TaAsTe(1 0 0) (Immm, No. 71), 5.4 Å film by MGGAC -> density of states within about 0.2 eV of the Fermi level 0.461 states/eV per atom
HfTi2N (Cmmm), (100) surface, 6.8 Å film by PBEsol -> density of states within about 0.2 eV of the Fermi level 1.114 states/eV per atom
CaZn(1 1 0) (Pm3̄m, No. 221), 10.2 Å film by r²SCAN -> density of states within about 0.2 eV of the Fermi level 0.769 states/eV per atom
RuH (ruthenium monohydride) (Fm3̄m, No. 225), (1 1 0) slab, 8.4 Å film by r²SCAN -> density of states within about 0.2 eV of the Fermi level 0.592 states/eV per atom
Y₂Cu₂Ga (Cmmm, No. 65) by SG4 -> density of states within about 0.2 eV of the Fermi level 0.691 states/eV per atom
NiAu2 (C2/m) by r²SCAN -> density of states within about 0.2 eV of the Fermi level 0.582 states/eV per atom, spin polarisation near the Fermi level -49.44 %, largest spin moment on one atom 0.599 μB
BaIrGe(0 0 1) (P2₁3, No. 198), 6.7 Å film by r2SCAN+D3(BJ)-ATM -> density of states within about 0.2 eV of the Fermi level 0.422 states/eV per atom
MgTi(1 0 1) (P4/nmm, No. 129), 16.4 Å film by SCAN+rVV10 -> density of states within about 0.2 eV of the Fermi level 0.691 states/eV per atom
Y₂Co₃Ge(101̄0) (P6₃/mmc, No. 194), 9.0 Å film by r²SCAN -> density of states within about 0.2 eV of the Fermi level 0.659 states/eV per atom, spin polarisation near the Fermi level -24.90 %, largest spin moment on one atom 1.804 μB
TaNb₆Ru₇(1 1 0) (C2/m, No. 12), 8.5 Å film by HSE06 -> density of states within about 0.2 eV of the Fermi level 0.486 states/eV per atom
TaW₃ (Immm, No. 71) by HSE06 -> density of states within about 0.2 eV of the Fermi level 0.299 states/eV per atom, mean Fermi velocity 8.635 10⁵ m/s
MgIn₂Ga₂ (P4/mbm, No. 127) by WC -> density of states within about 0.2 eV of the Fermi level 0.497 states/eV per atom